compound; case; functional; remark; result
(111) surface of silicon with one H atop every top-layer Si atom; etch step (*Si)GeH(OH)2 + HF(g) → *SiH + GeHF(OH)2(g) (HF breaking the last Ge-Si back bond), 1.15 nm² cell; transition-state theory on ωB97M-V//r2SCAN+rVV10; r2SCAN+rVV10 missed its lab check on barriers; "lg(r/s⁻¹) per free surface site at 25 °C, starting from the gas at a pressure of 1 Torr -23.8; lg(r/s⁻¹) per free surface site at 250 °C, starting from the gas at a pressure of 1 Torr -12.5; lg(r/s⁻¹) per free surface site at 600 °C, starting from the gas at a pressure of 1 Torr -6.5; base-10 logarithm of the forward rate constant in s⁻¹ at 25 °C, with the adsorbed state as the initial state -20.7; base-10 logarithm of the forward rate constant in s⁻¹ at 250 °C, with the adsorbed state as the initial state -6.4; base-10 logarithm of the forward rate constant in s⁻¹ at 600 °C, with the adsorbed state as the initial state 1.3"
Ge(110):H (1 H per top Ge); etch step (*Ge)(*GeH)2GeF + HCl(g) → (*Ge)(*GeH)GeClF + *GeH2 (HCl breaking the Ge-Ge chain bond), 1.36 nm² cell; transition-state theory on HSE06-D3(BJ)//r2SCAN+rVV10 with a ωB97M-V cluster correction; r2SCAN+rVV10 missed its lab check on barriers; "log10 of the rate of passage through the TS in s⁻¹ per free site from the gas-phase reactant at 1 Torr and 25 °C -29.6; log10 of the rate of passage through the TS in s⁻¹ per free site from the gas-phase reactant at 1 Torr and 250 °C -15.5; log10 of the rate of passage through the TS in s⁻¹ per free site from the gas-phase reactant at 1 Torr and 600 °C -7.8; log10 of the forward rate constant (s⁻¹) at 25 °C, starting from the adsorbed reactant -25.0; log10 of the forward rate constant (s⁻¹) at 250 °C, starting from the adsorbed reactant -8.9; log10 of the forward rate constant (s⁻¹) at 600 °C, starting from the adsorbed reactant -0.3"
NH₂- and H-covered GaN(10-10), each outermost Ga bearing one NH₂ and each outermost N one H; "reaction N-GaMe2* + H → N-GaMe(CH2)* + H2 (hydrogen abstraction by a radical; following N-H* + GaMe3 → N-GaMe2* + CH4; the grafted Ga is bonded to one N and one NH2 of the surface), 0.99 nm² cell"; transition-state theory on ωB97M-V//r2SCAN+rVV10; not checked against measurements; "log rate (base 10, s⁻¹ per free site) with the gas at 1 Torr as the initial state, at 100 °C 0.8; log rate (base 10, s⁻¹ per free site) with the gas at 1 Torr as the initial state, at 200 °C 1.7; log rate (base 10, s⁻¹ per free site) with the gas at 1 Torr as the initial state, at 300 °C 2.3; log rate (base 10, s⁻¹ per free site) with the gas at 1 Torr as the initial state, at 400 °C 2.7"
amorphous Si3N4 with 4.3 F and 4.3 NH per nm²; "etch step (*N)2SiF2 + CHF3(g) → (*N)SiF3 + *N(CHF2) (CHF3 breaking the Si-N back bond; once the site has reacted with 1 HF), at the Si that starts bonded to F at 1.58, F at 1.58, N at 1.72 and N at 1.74 Å, whose 1.72 Å bond breaks, 1.16 nm² cell"; transition-state theory on r2SCAN+rVV10; "this method missed its lab check on barriers; its edge-sharing tetrahedra may be unusually reactive; one patch of a glass that a learned potential made; one site of one small amorphous model; the surface is metastable, as it has a lower form"; "log10 of the rate of passage through the TS in s⁻¹ per free site from the gas-phase reactant at 1 Torr and 25 °C -42.0; log10 of the rate of passage through the TS in s⁻¹ per free site from the gas-phase reactant at 1 Torr and 250 °C -23.1; log10 of the rate of passage through the TS in s⁻¹ per free site from the gas-phase reactant at 1 Torr and 600 °C -12.8; log10 of the forward rate constant (s⁻¹) at 25 °C, starting from the adsorbed reactant -38.3; log10 of the forward rate constant (s⁻¹) at 250 °C, starting from the adsorbed reactant -16.9; log10 of the forward rate constant (s⁻¹) at 600 °C, starting from the adsorbed reactant -5.5"
dimerized Si₀.₅Ge₀.₅(100)-(2×1) with all dimer atoms singly capped by hydrogen; "etch step (*Ge)Si(OH)3 + H2O(g) → *GeH + Si(OH)4(g) (H2O breaking the last Si-Ge back bond; once the site has reacted with 2 H2O), at the Si that starts bonded to O at 1.63, O at 1.64, O at 1.64 and Ge at 2.39 Å, whose 2.39 Å bond breaks, 1.22 nm² cell"; transition-state theory on RPBE//r2SCAN+rVV10; "r2SCAN+rVV10 missed its lab check on barriers; one random arrangement of the alloy"; "log10 of the rate of passage through the TS in s⁻¹ per free site from the gas-phase reactant at 1 Torr and 25 °C -16.6; log10 of the rate of passage through the TS in s⁻¹ per free site from the gas-phase reactant at 1 Torr and 250 °C -8.8; log10 of the rate of passage through the TS in s⁻¹ per free site from the gas-phase reactant at 1 Torr and 600 °C -4.6"
α-cristobalite SiO2(101) with 4.9 single silanols per nm²; "reaction O-HfCl3* + MeNH2 → O-HfCl2(NHMe)* + HCl (co-reactant's ligand exchange; following O-H* + HfCl4 → O-HfCl3* + HCl; the grafted Hf is bonded to one O and one OH of the surface), 1.63 nm² cell"; transition-state theory on rev-vdW-DF2//r2SCAN+rVV10; "r2SCAN+rVV10 missed its lab check on barriers; a lower path may exist; the products lie above the transition state; the saddle may be that of another motion"; "log rate (base 10, s⁻¹ per free site) with the gas at 1 Torr as the initial state, at 300 °C -2.4; log rate (base 10, s⁻¹ per free site) with the gas at 1 Torr as the initial state, at 400 °C -1.5; base-10 logarithm of the rate constant (s⁻¹) at 100 °C, with the adsorbed state as the initial state -9.1; base-10 logarithm of the rate constant (s⁻¹) at 200 °C, with the adsorbed state as the initial state -4.0; base-10 logarithm of the rate constant (s⁻¹) at 300 °C, with the adsorbed state as the initial state -0.7; base-10 logarithm of the rate constant (s⁻¹) at 400 °C, with the adsorbed state as the initial state 1.6"
hydroxylated α-Al2O3(0001), with 15.3 bridging OH per nm²; "reaction O-AlMeCl* + H2O → O-AlCl(OH)* + CH4 (co-reactant's ligand exchange; following O-H* + AlMe2Cl → O-AlMeCl* + CH4; the grafted Al is bonded to one O and two OH of the surface), 1.37 nm² cell"; transition-state theory on r2SCAN+rVV10; this method missed its lab check on barriers; "log rate (base 10, s⁻¹ per free site) with the gas at 1 Torr as the initial state, at 100 °C 2.4; log rate (base 10, s⁻¹ per free site) with the gas at 1 Torr as the initial state, at 200 °C 2.3; log rate (base 10, s⁻¹ per free site) with the gas at 1 Torr as the initial state, at 300 °C 2.2; log rate (base 10, s⁻¹ per free site) with the gas at 1 Torr as the initial state, at 400 °C 2.2; base-10 logarithm of the rate constant (s⁻¹) at 100 °C, with the adsorbed state as the initial state 4.6; base-10 logarithm of the rate constant (s⁻¹) at 200 °C, with the adsorbed state as the initial state 6.1"
otherwise H-covered 4H-SiC(11-20); "reaction SiCl4(g) → SiCl3* + Cl* (dissociative adsorption; SiCl3 goes to the C atom and Cl to the Si atom) at two bonded surface atoms (bare Si and bare C), 1.07 nm² cell"; transition-state theory on r2SCAN+rVV10; this method missed its lab check on barriers; "log rate (base 10, s⁻¹ per free site) with the gas at 1 Torr as the initial state, at 1100 °C 1.0; log rate (base 10, s⁻¹ per free site) with the gas at 1 Torr as the initial state, at 1350 °C 1.1; log rate (base 10, s⁻¹ per free site) with the gas at 1 Torr as the initial state, at 1600 °C 1.2; base-10 logarithm of the rate constant (s⁻¹) at 1100 °C, with the adsorbed state as the initial state 9.8; base-10 logarithm of the rate constant (s⁻¹) at 1350 °C, with the adsorbed state as the initial state 10.1"